DFT results

| formula | space group | method | elastic tensor component C33 [GPa] | elastic tensor component C44 [GPa] | Poisson's ratio (Hill) | v_L (polycrystal) [km s⁻¹] | S-wave velocity of the polycrystalline material [km s⁻¹] | elastic-constant Debye temperature T_D [K] |
|---|---|---|---|---|---|---|---|---|
| CsCaP | P4/nmm | r²SCAN | 36.11 | 7.48 | 0.275 | 3.565 | 1.987 | 201.3 |